MS1 run on AlCo2Mo (P4/mmm, tetragonal) (remark: doubtful: it includes the strain energy of another functional's geometry) finished: ΔE_f = -0.31 eV atom⁻¹
DFT-r2SCAN run on AuIrSr2C (P4/mmm, tetragonal), Sr-site K (KSr), 1 in every 12 substituted finished: electronic DOS in a window of about ±0.4 eV centered on the Fermi energy = 0.301 states/eV per atom
r²SCAN+D3(BJ) run on Al3GaTeSeS2 (Cm) finished: average distance between Ga and its 4 nearest neighbours = 2.534 Å, average distance between Al and its 4 nearest neighbours = 2.430 Å
WC run on Ti4AlSiC2 (P-6m2), neutral Ti vacancy (site 1 of 2), 32-atom cell, from the pure elements (remark: doubtful: it includes the strain energy of another functional's geometry) finished: defect formation enthalpy ΔH_f = 5.52 eV
HSEsol run on Cu2GeS2Te (Imm2) finished: calculated direct gap E_g,dir = 1.189 eV, harmonic mean of the directional hole effective masses = 0.283 m_0
r²SCAN+rVV10 run on Sn2PbK2Se4(010) surface (C2/m, monoclinic), 8.3 Å thin film (remark: doubtful: it includes the strain energy of another functional's geometry) finished: specific surface energy = 0.33 J/m2
DFT-HSE06 run on CdZnO2 (Cmmm), Sb substituting for Cd, 1 in 8 (remark: doubtful: it includes the strain energy of another functional's geometry) finished: substitution energy E_sub = 1.03 eV
DFT-HSE06 run on AuSrP (Immm, orthorhombic), P-site S (SP), 1 in every 8 substituted finished: electronic DOS in a window of about ±0.4 eV centered on the Fermi energy = 0.105 states/eV per atom
DFT-HSE06 run on NiZnYGe2(100) surface (I-4m2, tetragonal), 6.0 Å thin film finished: work function = 4.13 eV
DFT-r2SCAN run on AgTeI(010) surface (C2/m, monoclinic), 10.5 Å thin film finished: specific surface energy = 0.35 J/m2
PBEsol+DMFT run on Ir3Fe (Pm-3m, cubic), Fe-site Mg (MgFe), 1 in every 8 substituted finished: largest screened d-shell local moment in the paramagnetic phase = 1.099 μ_B, largest instantaneous d-shell magnetic moment = 2.125 μ_B
MACE-MPA-0 (machine-learned potential) run on Ag5CuSc4 (Cmmm, orthorhombic) finished: Voigt–Reuss–Hill shear modulus = 35.38 GPa, isotropic Young's modulus in the Voigt–Reuss–Hill (VRH) scheme = 92.88 GPa, Γ-point frequency of the computational cell's topmost phonon branch = 203.1 cm⁻¹, mixing energy relative to Sc2Ag3 and Sc2Cu3 in the I4/mmm structure = 14.73 meV/atom, Poisson's ratio (Voigt–Reuss–Hill average) = 0.312, polycrystalline longitudinal sound velocity = 4.370 km/s
DFT-r2SCAN run on In3Yb(111) surface (Pm-3m, cubic), 13.2 Å thin film finished: work function = 3.86 eV
DFT-PBEsol run on Mg2CaBa3 (P4/mmm, tetragonal) finished: C33 = 20.10 GPa, C44 = 16.63 GPa, Poisson's ratio (Voigt–Reuss–Hill average) = 0.232, polycrystalline longitudinal sound velocity = 2.980 km/s, polycrystalline transverse sound velocity = 1.761 km/s, Debye temperature (elastic) = 165.9 K
HSE12 run on Li2LaBiSe4 (P2/m), Sb substituting for Se (next to 2 Bi, 1 La and 3 Li), 1 in 16 finished: calculated maximum bandgap in the neighbourhood of the Fermi energy = 0.536 eV, calculated occupied-unoccupied gap = 0.000 eV
HISS run on PtLaGe2(001) surface (Cmcm, orthorhombic), 11.0 Å thin film finished: calculated energy gap = 0.00 eV
r²SCAN+D3(BJ) run on OsOF3 (Cmcm, orthorhombic), sheet, 1 ML finished: cleaving energy = 0.46 J/m2
DFT-r2SCAN run on double perovskite NbAlSr2O6, Nb-site Ru (RuNb), 1 in every 4 substituted (remark: doubtful: two programs disagree under PBEsol) finished: largest local spin magnetic moment μ_spin = 1.973 μ_B
N12 run on Mo3W2V3(010) surface (Immm, orthorhombic), 10.9 Å thin film finished: electronic DOS in a window of about ±0.2 eV centered on the Fermi energy = 0.777 states/eV per atom
DFT-r2SCAN run on Al2Co3Si (P4/mmm, tetragonal) finished: electronic DOS in a window of about ±0.4 eV centered on the Fermi energy = 0.307 states/eV per atom, spin polarization around the Fermi energy = 52.54 %, largest local spin magnetic moment μ_spin = 0.700 μ_B
M08-HX run on Ga7N3As4 (R3, rhombohedral), neutral Ga vacancy defect (VGa) (site 1 of 3), 42-site supercell (remark: doubtful) finished: total magnetization of the cell = 0.500 μ_B, largest local spin magnetic moment μ_spin = 0.166 μ_B
BEEF-vdW run on GaZn3Sr4 (Pmm2, orthorhombic), neutral Sr vacancy defect (VSr) (next to 2 Ga and 5 Zn), 32-site supercell, all Δμ = 0 relative to the elemental phases (remark: doubtful: it includes the strain energy of another functional's geometry) finished: defect formation enthalpy ΔH_f = 1.58 eV
r²SCAN+rVV10 run on Al5Pd2Ba (Immm, orthorhombic) finished: electronic DOS in a window of about ±0.2 eV centered on the Fermi energy = 0.310 states/eV per atom
optB86b-vdW run on Sn2AuSb (R-3m, rhombohedral) finished: electronic DOS in a window of about ±0.2 eV centered on the Fermi energy = 0.429 states/eV per atom, Fermi-surface average of v_F = 9.750 10⁵ m/s